orthorhombic NiGe [Pnma], (100) slab, 8.0 Å film by PBEsol → work function Φ 4.7 eV
Li₄Ag₂PbBi intermetallic [R3m], (11-20) slab, 7.1 Å film by r2SCAN+SOC → work function Φ 3.9 eV